First-principles data

crystal	case	method	remark	harmonic wavenumber [cm-1]
otherwise hydrogen-covered silicon (110) face	band of the antisymmetric Si-H stretch of SiH2 bonded to Cl and Ge (one mode per cell) at the reacting site after the step SiH2Cl2(g) → SiH2Cl* + Cl* (at two bonded surface atoms (bare Ge and bare Ge)), 1.3 nm² per periodic cell	rev-vdW-DF2	the product may have lower forms	2174